According to r2SCAN+rVV10, Sb2TeSe2 in Pnma, No. 62 has a D_calc of 5.99 g/cc, an energy above the lowest-energy combination of other phases of 23 meV atom⁻¹ and a cohesive energy (E_coh) of 2.92 eV per atom.
At the r²SCAN level, Ce7Y2Pt2Pa2O24 in Immm shows a D_calc of 8.18 g/cc, an energy above the lowest-energy combination of other phases of 36 meV atom⁻¹ and a cohesive energy (E_coh) of 6.90 eV per atom.